Computed values

With SevenNet-0+D3(BJ) (machine-learned potential), we obtain for Cs2Ag2ZrSe4 in No. 21 a bulk modulus of 23 GPa.
Calculations on ordered ZnS0.5Te0.5 in No. 122 with r2SCAN meta-GGA yield a bulk modulus of 62 GPa.
Calculations on Hf2Co6C in Fm-3m with DFT (PBEsol) (remark: doubtful) yield a bulk modulus of 237 GPa.
With r2SCAN meta-GGA, we obtain for SnSTe in No. 216 (on the lattice of ReSTe) a bulk modulus of 122 GPa.
Calculations on BaMgSbH in P4/nmm with SevenNet-0 (machine-learned potential) yield a bulk modulus of 30 GPa.
Calculations on AgCu in No. 11 with MACE-MPA-0 (machine-learned potential) yield a bulk modulus of 99 GPa.
With HSE06 hybrid DFT, we obtain for LuCr2AlO6 in No. 146 a bulk modulus of 216 GPa.
Calculations on CoRuAgCu in No. 25 with DFT (PBEsol) yield a bulk modulus of 196 GPa.
Calculations on Mg2NbN3 in No. 15 with r2SCAN meta-GGA yield a bulk modulus of 155 GPa.
With PET-OMat-S (machine-learned potential), we obtain for V6TaMn in Cmmm a bulk modulus of 182 GPa.
With PET-OMat-S (machine-learned potential), we obtain for Ba2Au2Te2Se in No. 12 a bulk modulus of 27 GPa.
Calculations on Ca2Al3GaSe8 in Pm with MACE-MPA-0 (machine-learned potential) yield a bulk modulus of 35 GPa.
With DFT-LDA, we obtain for NbVS2Se2 in No. 164 (remark: doubtful) a bulk modulus of 56 GPa.
With MACE-MPA-0 (machine-learned potential), we obtain for Cd5Pb3S7Te in Cm a bulk modulus of 21 GPa.
With DFT (PBEsol), we obtain for Ba2RuMgN in No. 123 a bulk modulus of 56 GPa.
With SOGGA, we obtain for LaPdAs in No. 187 a bulk modulus of 106 GPa.
With DFT (PBEsol), we obtain for Mg3Y2LuN3O3 in No. 12 (on the lattice of Mg3LuSc2N3O3) a bulk modulus of 255 GPa.
With MACE-MPA-0 (machine-learned potential), we obtain for UHf2O6 in C2/m a bulk modulus of 140 GPa.
Calculations on MoCu5 in P-62m (on the lattice of MoPd5) with DFT (PBEsol) yield a bulk modulus of 60 GPa.
Calculations on RuCo7 in No. 47 with SevenNet-0 (machine-learned potential) yield a bulk modulus of 185 GPa.
Calculations on MoRu5CoAl5 in I-4m2 with PET-OMat-S (machine-learned potential) yield a bulk modulus of 210 GPa.
With DFT (PBEsol), we obtain for ScSH in No. 187 a bulk modulus of 116 GPa.
Calculations on Tl in Im-3m with PET-OMat-S (machine-learned potential) yield a bulk modulus of 26 GPa. In experiments on Tl (P63/mmc), the bulk modulus is 36.4 GPa (isothermal).
Calculations on Al6C3N2 in No. 166 with r2SCAN meta-GGA yield a bulk modulus of 177 GPa.